* magnesium cadmium oxide (MgCdO2) [P4/mmm]: r²SCAN formation enthalpy -2.0 eV atom⁻¹
* Ba3CoO5 [I4/mcm]: r²SCAN formation enthalpy -2.4 eV atom⁻¹
* copper mercury sulfide (Cu5HgS4) [C2]: r²SCAN calculated density 6.20 g/cm³, E_hull (compound itself excluded from the hull) 32 meV per atom, cohesive energy (E_coh) 3.40 eV atom⁻¹, density of states at the Fermi level 0.33 per eV per atom
* cesium bismuth cobalt oxide (CsBiCoO4) [P1]: r²SCAN+U atomic volume 21 Å³ per atom